{"compound": "Nb1 Ta2 W3", "space_group": "Cmmm, orthorhombic", "system": "neutral niobium antisite on the tungsten site (next to 2 Nb and 6 Ta), supercell size: 36 atoms", "method": "HSE06", "DOS near E_F (about ±0.4 eV) [states/eV per atom]": 0.655}
{"compound": "Bi2 Ge3 S6", "space_group": "R3m, rhombohedral", "system": "neutral sulfur vacancy defect (site 1 of 6), pure-element reservoirs, 33-atom supercell", "method": "rVV10", "formation enthalpy [eV]": 2.10}
{"compound": "Hf1 Se8 Sn1 Ta2", "space_group": "P2/m, monoclinic", "method": "optB88-vdW", "DOS near E_F (about ±0.4 eV) [states/eV per atom]": 0.240}
{"compound": "Al5 Co2 Ti1", "space_group": "I4/mmm, tetragonal", "method": "r²SCAN+rVV10", "DOS near E_F (about ±0.4 eV) [states/eV per atom]": 0.429}
{"compound": "HfTiAu8Zn6", "space_group": "Cmmm", "method": "PBEsol", "589 nm reflectivity [%]": 65.90, "index of refraction at 589 nm": 2.057, "extinction coefficient at 589 nm": 3.844, "index of refraction at 193 nm": 1.417, "extinction coefficient at 193 nm": 1.672}
{"compound": "barium oxide (BaO)", "system": "(10-10) slab, thickness ~8 Å, Sr replacing the outermost Ba atoms", "method": "HSE06", "CBM depth below vacuum [eV]": 1.22}
{"compound": "(0 1 0) Bi1 Ir1 P1 surface", "space_group": "P21/c, monoclinic", "system": "9.4 Å slab", "method": "HSE12s", "calculated bandgap energy [eV]": 0.00}
{"compound": "Hf2Nb2C3", "space_group": "C2/m", "system": "(001) surface, 16.0 Å film", "method": "r2SCAN", "DOS near E_F (about ±0.2 eV) [states/eV per atom]": 0.449}
{"compound": "SrRuSn3", "space_group": "I4mm", "method": "PBEsol", "remark": "doubtful: a reported test of magnetic order or of stability may not show what is said of it", "DOS near E_F (about ±0.4 eV) [states/eV per atom]": 0.629}
{"compound": "F6 Hg1 Na1 Rb1", "space_group": "P312, trigonal", "system": "neutral interstitial rubidium, pure-element reservoirs, 27-atom supercell", "method": "HSE06", "remark": "doubtful: it includes the strain energy of another functional's geometry", "formation enthalpy [eV]": -6.61}
{"compound": "Ir4Bi4TeS3", "space_group": "R3", "method": "HSE06", "atomic volume [Å³ per atom]": 20.4}
{"compound": "(0 0 1) Ba2 Cu1 O4 surface", "space_group": "I4/mmm, tetragonal", "system": "19.1 Å slab", "method": "WC", "calculated bandgap energy [eV]": 0.00}
{"compound": "Ba1 Cu2 Si1", "space_group": "R-3m, rhombohedral", "system": "neutral silicon antisite on the copper site, supercell size: 32 atoms", "method": "r²SCAN+SOC", "DOS near E_F (about ±0.4 eV) [states/eV per atom]": 0.380}
{"compound": "zircon-type ScVO4", "space_group": "I41/amd", "system": "Pt substituting for Sc, 1 in 6", "method": "optPBE-vdW", "remark": "doubtful: it includes the strain energy of another functional's geometry", "substitution energy E_sub [eV]": 10.74}
{"compound": "(10-11) Al1 Ca4 Zn2 surface", "space_group": "R-3m, rhombohedral", "system": "8.7 Å slab", "method": "r2SCAN", "DOS near E_F (about ±0.2 eV) [states/eV per atom]": 0.733}
{"compound": "Ir1 O4 Y1", "space_group": "P21/c, monoclinic", "method": "r2SCAN", "a [angstrom]": 7.548, "b-axis lattice constant [angstrom]": 5.302, "cell parameter along the c axis [angstrom]": 7.322}
{"compound": "Zr4TeSSe6", "space_group": "Pm", "method": "HSE06+D3(BJ)", "remark": "doubtful: it includes the strain energy of another functional's geometry", "mixing energy relative to Zr2SSe3 and Zr2TeSe3 in the Pmn21 structure [meV/atom]": 0.998}
{"compound": "Ba1 Li1 P1", "space_group": "P63/mmc, hexagonal", "system": "neutral phosphorus vacancy defect, pure-element reservoirs, 24-atom supercell", "method": "r2SCAN", "formation enthalpy [eV]": 4.35}
{"compound": "Cl2 K1 Tl1", "space_group": "R3m, rhombohedral", "system": "barium atom occupying a potassium lattice site, 1 out of 7", "method": "PBEsol", "calculated max. energy gap near E_F [eV]": 2.805, "calculated E_LUMO − E_HOMO [eV]": 0.409}
{"compound": "Hf2ZrNbS8", "space_group": "P3m1", "system": "P substituting for S (site 1 of 8), 1 in 24", "method": "vdW-DF2", "remark": "doubtful: it includes the strain energy of another functional's geometry", "substitution energy E_sub [eV]": 2.82}
{"compound": "Al2 Ba1 Se2 Te2", "space_group": "Cccm, orthorhombic", "system": "neutral selenium vacancy defect, supercell size: 28 atoms", "method": "HSE06", "calculated max. energy gap near E_F [eV]": 2.043, "calculated E_LUMO − E_HOMO [eV]": 2.043}
{"compound": "KGaS2", "space_group": "Pna21", "method": "MACE-MPA-0 (machine-learned potential)", "atomic volume [Å³ per atom]": 26.3}
{"compound": "S4 Sn1 Ti1", "space_group": "P-3m1, trigonal", "system": "neutral titanium antisite on the tin site, supercell size: 36 atoms", "method": "PBEsol+DMFT", "largest screened d-shell local moment in the paramagnetic phase [Bohr magnetons]": 0.048, "largest equal-time local magnetic moment of any d shell [Bohr magnetons]": 1.391}
{"compound": "Ag1 Co2 Cu1", "space_group": "I4/mmm, tetragonal", "system": "gold atom occupying a copper lattice site, 1 out of 9", "method": "SevenNet-l3i5 (machine-learned potential)", "substitution energy E_sub [eV]": -0.12}